Computed values

We ran LAK on r2SCAN geometries on a Ga atom (neighbours O at 1.81, 1.82, 1.85 and 1.87 Å; nearest metal Ga at 3.14 Å; 2.42 Å from the defect) at interstitial H (charge +1; as a hydroxyl; nearest metals Ga at 2.4 Å, Ga at 2.5 Å, In at 3.0 Å, Ga at 3.2 Å and Ga at 3.3 Å) in amorphous In-Ga oxide (In:Ga = 1:2) (remark: such values missed their lab check; a learned potential made the glass; includes a lasting rearrangement of the glass) and found that its ⁷¹Ga quadrupolar coupling constant C_Q is 9.6 MHz and its η (EFG) is 0.71.
We ran r2SCAN+rVV10 on a loss peak (mostly the Si-H stretch of SiH bonded to three Si; the lower in wavenumber of 2 such) in the infrared difference spectrum (after less before, reacting groups only, field normal to the surface, 20 cm-1 line width) of the step SiCl4(g) → SiCl3* + Cl* (at two bonded surface atoms (bare Si and bare Si)) on otherwise hydrogen-terminated Si(110) surface (simulation cell of 1.3 nm²) (remark: the product may have lower forms) and found that its harmonic frequency is 2140 1/cm.
When La3Cd2As6 (C2/m) (r2SCAN structure, axes b < c < a) is calculated with HSE06 + Boltzmann transport with a constant relaxation time (remark: the same calculation in r2SCAN missed its lab check on Hall coefficients for a constant mean free path; the mean Hall coefficient's sign depends on the scattering that is assumed; so anisotropic that a polycrystal's value can lie far from the mean; numerically unsure, as it hardly conducts in one direction), the ordinary Hall coefficient R0 in the weak-field limit at 295 K, averaged over directions (negative for electron-like carriers) is 2.07 ×10⁻¹⁰ m³/C.
When the decomposition of CH3CH2I* into C2H5* and I* over Ru(0001) with MeCp preadsorbed at 1.9 × 10¹⁴ cm⁻² (A = 1.59 nm²) is calculated with rev-vdW-DF2 (remark: this method missed its lab check on clean surfaces' barriers; further bonds break past the saddle), the forward activation barrier from the adsorbed reactant is 0.11 eV and the reverse reaction barrier with respect to separately adsorbed products is 1.75 eV.
When an O atom (bonded to 1 In, 1 Ga and 2 Zn; 3.05 Å from the defect) at an O vacancy with one H 3.0 Å away (charge -1; as H on metal; the missing O was bonded to 1 In and 2 Zn; the metals nearest to the vacant site are In at 1.5 Å, Zn at 1.7 Å, Zn at 2.6 Å, Ga at 3.1 Å and Zn at 3.1 Å) in amorphous mixed oxide of indium, gallium and zinc in the atomic proportions 1:1:4 is calculated with r2SCAN meta-GGA (remark: not checked against measurements; a learned potential made the glass; metals trap two of the electrons, and in HSE06 such forms are almost never as stable as charge +1; without the cell's charged background, about 0.2 eV higher per unit of positive charge; with the core hole its sign may differ), the O 1s binding energy shift without final-state effects, relative to the O average in the defect-free film is 0.60 eV and the initial-state O 1s core-level binding energy shift relative to the same atom in the defect-free structure is -0.14 eV.
When the band of the O-H stretch of OH bonded to Hf (the highest in wavenumber of 3 such; one mode per cell) at the reacting site before the step Hf-O-H* + ZnEt2 → Hf-O-ZnEt* + C2H6 (earlier: HfCl4 binds at O-H and loses Cl as HCl, then H2O replaces the grafted group's Cl with OH, releasing HCl (three times)) on SiO2(101) (α-cristobalite, 4.9 single silanols/nm²) (simulation cell of 1.6 nm²) is calculated with r2SCAN+rVV10 (remark: such values missed their lab check in r2SCAN+rVV10), the harmonic frequency is 3928 1/cm, the 0→1 transition wavenumber (Morse oscillator estimate) is 3743 1/cm and the harmonic frequency with H replaced by D is 2864 1/cm.
We ran r2SCAN meta-GGA on Mn on B's site in Al7BN8 (Cm) (an ordered alloy) and found that its local magnetic moment on the Mn atom in charge state 0, within its PAW sphere is 3.63 Bohr magnetons and its local magnetic moment on the Mn atom in charge state -1, within its PAW sphere is 4.31 Bohr magnetons.
When H at an interstitial site in amorphous In-Sn oxide (In:Sn = 5:1 at. ratio) (155-atom cell, configuration 4) is calculated with r2SCAN meta-GGA (remark: a learned potential made the glass; not checked against measurements; the RPA puts such levels lower in energy; the trap may ionise in a larger cell), the (+1/-1) charge transition level below the conduction band minimum, between the most stable site of each charge state is -0.98 eV.
When rutile TiO2 with 1 Sc for Ti and 1 Sb for Ti in 16 formula units (lowest arrangement found, stress-free, space group Fmm2, the ideal rutile cell's axes a ≤ b) is calculated with DFT (PBEsol) (remark: not checked against measurements; functionals disagree on whether it's polar; undoped rutile TiO2 comes out much too soft; includes local shifts around the defects), the mean Ti polar displacement along the a axis is 0.000 Å, the average polar shift of Ti in the b direction is 0.000 Å and the site-averaged Ti polar displacement δc is 0.057 Å.
When tin vacancy in free-standing single-layer 1T-SnSe2 is calculated with r2SCAN+rVV10 (remark: the same atoms are lower as another defect; such values missed their lab check), the (+2/0) level relative to the valence band maximum is 0.19 eV, the (+2/0) level's depth below the conduction band minimum is 0.91 eV and the defect level ε(+2/0) with respect to the vacuum level is -6.14 eV.
We ran HSE06 on r2SCAN geometries on an H atom (neighbours Ga at 1.58 Å (which has 3 O), Ga at 1.73 Å (5 O); nearest O at 2.46 and 2.48 Å) at an O vacancy with one H 3.4 Å away (charge 0; as H on metal; the missing O was bonded to 3 Ga; the metals nearest to the vacant site are Ga at 2.2 Å, Ga at 2.4 Å, Ga at 2.6 Å, Ga at 3.1 Å and Ga at 3.3 Å) in Ga2O3 with an amorphous structure (remark: a learned potential made the glass; this form is never the stable one in HSE06) and found that its s contribution to the local spin moment in the PAW sphere is 0.002 electrons.
When an O atom (bonded to 2 In and 2 Ga; 3.58 Å from the defect) at an O vacancy holding two H (charge 0; as two H on metals; the missing O was bonded to 4 In; nearest metals In at 2.1 Å, In at 2.2 Å, In at 2.5 Å, In at 2.5 Å and Ga at 3.6 Å) in amorphous In-Ga-Zn oxide (In:Ga:Zn = 3:1:2) is calculated with r2SCAN meta-GGA (remark: not checked against measurements; a learned potential made the glass; with the core hole its sign may differ), the O 1s binding energy shift without final-state effects, relative to the O average in the defect-free film is 0.60 eV and the initial-state O 1s core-level binding energy shift relative to the same atom in the defect-free structure is 0.11 eV.
We ran r2SCAN meta-GGA on an N vacancy with added F near the interface of Si3N4 on Si(001) (3.7 Å into the amorphous Si3N4 from interface 1) (remark: one site in one model; shallow levels aren't counted) and found that its thermodynamically stable charge state across the entire band gap of Si is 0.00 e.
When an O atom (bonded to 3 In and 1 Zn; 3.09 Å from the defect) at an O vacancy with one H 3.9 Å away (charge -1; as H on metal; the missing O was bonded to 2 In and 1 Zn; the metals nearest to the vacant site are Ga at 1.1 Å, Zn at 1.8 Å, Zn at 2.0 Å, In at 3.3 Å and Zn at 3.4 Å) in amorphous In-Ga-Zn oxide (In:Ga:Zn = 3:1:1) is calculated with r2SCAN meta-GGA (remark: not checked against measurements; a learned potential made the glass; it may ionize in a larger cell; metals trap two of the electrons, and in HSE06 such forms are almost never as stable as charge +1; without the cell's charged background, about 0.2 eV higher per unit of positive charge; with the core hole its sign may differ), the O 1s binding energy shift without final-state effects, relative to the O average in the defect-free film is -0.06 eV and the initial-state O 1s core-level binding energy shift relative to the same atom in the defect-free structure is 0.16 eV.
We ran PBEsol on HSE06 geometries on a Mn-on-Si substitution in 3C-SiC (F-43m) (3C polytype, charge 0, spin 3/2, about Cs symmetry, nucleus: Si with 4 C at 1.88 to 1.89 Å, 3.08 Å from the atom with the most spin, mean of 2 alike) and found that its spin density integrated over the atom's Voronoi cell is 0.013 electrons.
When interstitial N paired with Ru substituting for Mo in Mo (Im-3m) (108-site supercell, pair separation 4.84 Å, 1 common host neighbor, N coordinated by 6 Mo) is calculated with PBEsol on rescaled r2SCAN geometries (remark: not checked against measurements; the interaction reaches far, so further shells and periodic images may matter), the pair binding energy (positive when binding is favorable) is 0.198 eV.
When a La-on-Sn substitution in rutile SnO2 (defects of charge -1 at 1×10²⁰ cm⁻³, 300 K, single-mode relaxation time approximation, no scattering by free electrons or holes) is calculated with PBEsol (partly with r2SCAN force constants) + T-matrix and Boltzmann transport (remark: the same calculation in r2SCAN missed its lab check on dopants that give free carriers; the defect's scattering is probably a little low), the phonon frequency at 50% cumulative lattice thermal conductivity is 2.8 THz and the phonon mean free path (MFP) at which cumulative κ reaches 50% of the total is 49 nm.
When Ge on Al's site next to Hf on Al's site in α-Al2O3 (R-3c) (in its lowest form at each charge) is calculated with HSE06 hybrid DFT (remark: the supercell may bias an open shell's anisotropy; not checked against measurements), the lowest principal value of the elastic dipole tensor for q = -1, EF = E_VBM (positive = expansive) is 19.0 eV, the P2 (principal elastic dipole components ordered P1 ≤ P2 ≤ P3, positive = expansive), q = -1, EF = E_VBM is 48.0 eV and the largest eigenvalue of the defect force-dipole tensor at charge -1, with the Fermi level at the valence band edge (positive when the defect expands the lattice) is 48.0 eV.
We ran ωB97X-D3(BJ) on the transition state of the gas-phase ligand exchange Co(EtCp)2 + AlH3 → CoH(EtCp) + AlH2(EtCp) (doublet manifold, reaction step 1 of 2) and found that its interatomic distance R(Co-C) for the bond cleaved during the reaction is 2.08 Å, its Co-C Mayer bond order (bond broken by the reaction) is 1.44, its interatomic distance R(Al-H) for the bond cleaved during the reaction is 1.61 Å, its Al-H Mayer bond order (bond broken by the reaction) is 0.81, its d(Co–H) for the bond formed by the reaction is 2.34 Å and its cobalt-hydrogen bond order from Mayer analysis for the bond that the reaction forms is 0.14.
When an O atom (bonded to 1 In and 3 Zn at 1.97 to 2.27 Å) in amorphous In-Ga-Zn oxide (In:Ga:Zn = 5:1:3) (defect-free, quenched sample 5) is calculated with r2SCAN with semicore states (remark: such values missed their lab check; a learned potential made the glass), the C_Q (e²qQ/h) of ¹⁷O is -1.58 MHz.
We ran r2SCAN meta-GGA on BAs (F-43m) (fully relaxed (001)[100] shear deformation) and found that its initial shear modulus is 157 GPa.
We ran HSE06 hybrid DFT on Ga-vacancy defect near the interface of a pseudomorphically strained In0.5Ga0.5As epilayer on InP(001) (In0.5Ga0.5As side of interface 1, depth 8.1 Å, 4 As first neighbours) (remark: one site in one model; the defect moves or rebonds away from this site) and found that its integrated spin density in charge state 0 is 1 Bohr magnetons, its smallest As-As interatomic distance across the vacant site (charge state 0) is 2.49 Å and its highest Hirshfeld atomic spin density, on Ga, q = 0 is 0.34 Bohr magnetons.
We ran r2SCAN on r2SCAN+rVV10 geometries on the reaction Si-OH + CH3OH → Si-OCH3 + H2O of one molecule with one Si-OH bond in amorphous SiO2 with one OH group to six Si (modelled as Si36O75H6) (at one 1.61 Å bond picked as typical, with the attacked Si bonded to 4 O, and the leaving O to 1 H and 1 Si at an angle of 127° to the bond) (remark: barely checked against measurements; the glass is a bond-switching model; probably about 0.2 eV too low, to judge by coupled cluster on molecules; the highest of 2 saddles; a higher saddle may lie on the way) and found that its barrier height ΔE‡ relative to the infinitely separated molecule and glass is 1.38 eV and its ΔE‡ relative to the molecule's lowest minimum beside the bond is 1.56 eV.
When the product complex of the gas-phase ligand exchange Al(CH3)2Cl + SnCl4 → Al(CH3)Cl2 + Sn(CH3)Cl3 (singlet) is calculated with r2SCAN-D4//ωB97X-D3(BJ) (remark: not checked against measurements), the H_rel (298 K, separated reactants as zero) is -149.8 kJ/mol.
We ran HSE06-D3(BJ)//r2SCAN+rVV10 on the etch step *MgCl + HCl(g) → *MgCl-Cl + H (on 1 O) (HCl splitting its H-Cl bond; once the site has reacted with 1 HCl) on (100) face of MgO with no preadsorbed species (in-plane cell area of 1.41 nm²) (remark: not checked against measurements; other bonds change too) and found that its energy of the product state with respect to the non-interacting reactants is -1.07 eV.
When gaseous AlMe2(hmds)⁺ (doublet, cation of: (bis(trimethylsilyl)amido)dimethylaluminium) is calculated with ωB97X-D3(BJ), the Al–C distance (center to ligand) is 1.931 Å, the distance between the aluminum and nitrogen atoms is 1.892 Å, the angle C-Al-C is 134 degrees and the C–Al–N valence angle is 113 degrees.
When a Ga vacancy near the interface of pseudomorphic Al0.25Ga0.75N on GaN(0001) (6.2 Å into the GaN from interface 1, the Ga face, (0001), of GaN against Al0.25Ga0.75N, at a site bonded to 4 N) is calculated with TASK (remark: one site in one model; a metastable level in HSE06; the defect moves or rebonds away from this site; the same calculation in HSE06 missed its lab check), the ε(+3/+2) − E_VBM, GaN is 0.42 eV.
We ran HSE06 hybrid DFT on a single vacancy complexed with S at a substitutional site in diamond-cubic Ge (at the measured lattice, charge -1, spin 1/2, about Cs symmetry, nucleus: S with 3 Ge at 2.41 Å, part of the defect, 3.84 Å from the atom with the most spin) (remark: probably depends on the cell's size; sensitive to the k-mesh) and found that its ³³S NQCC is 24.5 MHz, its quadrupole asymmetry parameter is 0.07, its spin density integrated over the atom's Voronoi cell is 0.005 electrons and its l = 1 component of the spin population in the atom's PAW sphere is 0.002 electrons.
When a CuInP2S6-type monolayer of CuYP2S6 (in a form with the mobile ion in the middle plane, moved towards the other metal, on the polar form's lattice) is calculated with r2SCAN meta-GGA (remark: not checked against measurements), the total energy minus that of the polar form is 168.34 meV per 10-atom cell.
We ran RPBE at r2SCAN's lattice on N on O's site next to Ti on Zr's site in monoclinic ZrO2 (P21/c) (charge +3, at a 3-fold site of O, C1 symmetry) and found that its average N–O bond length over 2 bonds to the defect N is 1.453 Å.
We ran DD-RSH-CAM on a K-on-Ge substitution in rutile GeO2 (P42/mnm) (remark: the host's gap may be too wide) and found that its (+3/+2) level relative to the valence band maximum is 1.09 eV, its (+3/+2) level's depth below the conduction band minimum is 4.10 eV, its (+2/-1) level relative to the valence band maximum is 1.81 eV and its (+2/-1) level's depth below the conduction band minimum is 3.38 eV.
When an O atom (neighbours Zn at 1.88 Å (which has 3 O), Zn at 1.99 Å (4 O), In at 2.25 Å (6 O), In at 2.53 Å (5 O); 2.4 Å from the defect) at an O vacancy (charge +2; the missing O was bonded to 1 Ga and 3 Zn; nearest metals Zn at 2.1 Å, Zn at 2.3 Å, Ga at 2.9 Å, Zn at 2.9 Å and Zn at 3.4 Å) in amorphous mixed oxide of indium, gallium and zinc in the atomic proportions 1:1:2 is calculated with HSE06 on r2SCAN geometries (remark: such values missed their lab check; a learned potential made the glass), the C_Q (e²qQ/h) of ¹⁷O is 2.87 MHz and the η (EFG) is 0.56.